Compound	Space group	System	Functional	Remark	Result
AlInAs₂	P3m1	-	DFT-r2SCAN	-	length of lattice vector a 4.152 Å; lattice parameter c 6.843 Å
InFe₄Ti	F-43m	Sc(Ti), substituted fraction x = 1/4	BEEF-vdW	doubtful	near-Fermi-level density of states (DOS, window half-width ≈ 0.4 eV) 0.844 states/eV per atom; electron spin polarization in an energy window around EF -18.81 %; net spin magnetisation per cell 26.97 Bohr magnetons; largest atomic spin magnetic moment 2.013 Bohr magnetons
CoFe₃Si₄	R3	Cu(Fe), substituted fraction x = 1/12	DFT-PBEsol	-	length of lattice vector a 6.241 Å; lattice parameter c 7.651 Å; mean dopant–neighbour distance over the 13 closest atoms 2.546 Å; atomic volume change ΔΩ/Ω0 0.518 %
ZrNb3N4	P-6m2	-	DFT-r2SCAN	-	length of lattice vector a 3.013 Å; lattice parameter c 11.15 Å
Ni₂MoSi₃	Pmc2₁	V(Ni)[0] (next to 3 Mo, 2 Ni and 5 Si), 24-atom supercell	DFT-HSE06	-	near-Fermi-level density of states (DOS, window half-width ≈ 0.4 eV) 0.193 states/eV per atom
SnSb2Te4	R-3m	S substituting for Te (3-fold site), 1 in 16	rVV10	-	ΔE_sub -0.16 eV
MoNb₂ZrS₈	P3m1	Bi(Nb) (site 1 of 2), substituted fraction x = 1/6	DFT-HSE06	-	near-Fermi-level density of states (DOS, window half-width ≈ 0.4 eV) 0.236 states/eV per atom; electron spin polarization in an energy window around EF -15.84 %; largest atomic spin magnetic moment 0.661 Bohr magnetons
Mn	I-43m	Cu(Mn) (site 1 of 4), substituted fraction x = 1/29	DFT-PBEsol	-	electron spin polarization in an energy window around EF 5.29 %
Al2BP3	-	(100) film, about 7 Å thick (on the ordered crystal's own axes)	DFT (LDA)	-	ionisation energy 5.72 eV
BiAsTe₃	P2₁/m	-	SevenNet-l3i5 (machine-learned potential)	-	E_f -0.10 eV per atom
LaZr2Sn	Cmcm	(001) surface, 4.4 Å film	DFT-PBEsol	-	surface energy γ 1.34 J m⁻²
CuAgScY	P4mm	(110) facet, film thickness 7.2 Å	HSEsol	doubtful: it includes the strain energy of another functional's geometry	surface energy γ 1.26 J m⁻²
Ga₂Rh₄Mg₅	P-1	(001) facet, film thickness 7.5 Å	DFT-HSE06	-	work function φ 3.85 eV
LiNaTe	P4/nmm	(100) facet, film thickness 11.2 Å	sX-LDA	doubtful: it includes the strain energy of another functional's geometry	surface energy γ 0.45 J m⁻²
HgAgCuSiS₄	Pc	-	r²SCANh	-	calculated band-gap energy 1.48 eV
InZn₂Ba₄	R-3m	(10-11) facet, film thickness 9.8 Å	MS-PBEl	-	calculated band-gap energy 0.00 eV
Cu3Ag3Sn2	Pmm2	-	DFT-PBEsol	-	near-Fermi-level density of states (DOS, window half-width ≈ 0.4 eV) 0.261 states/eV per atom
PdLa₄SeSO	P-1	-	MACE-MPA-0 (machine-learned potential)	-	speed of sound (shear waves, polycrystal) 2.043 km s⁻¹; elastic-constant Debye temperature TD 234.2 K
HgRb₂GeSe₄	I-4	-	DFT-PBEsol	-	lowest optical phonon frequency at Γ (imaginary shown as negative) 16.00 cm^-1
Y2AuSi2	P4/mbm	(100) surface, 13.6 Å film	DFT-HSE06	-	calculated band-gap energy 0.00 eV
B2 RuV	Pm-3m	(110) facet, film thickness 16.8 Å	DFT-r2SCAN	-	surface energy γ 2.45 J m⁻²
In6AsSb5	P-1	S substituting for Sb (site 3 of 3), 1 in 10	vdW-DF2	doubtful: it includes the strain energy of another functional's geometry	ΔE_sub -1.27 eV
Al₂Zr₈C₃N₃	P-3m1	V(N)[0] (site 1 of 2), 48-atom supercell	DFT-HSE06	-	near-Fermi-level density of states (DOS, window half-width ≈ 0.4 eV) 0.271 states/eV per atom
W2IrPt	P4/mmm	-	HSE12s	-	calculated band-gap energy 0.00 eV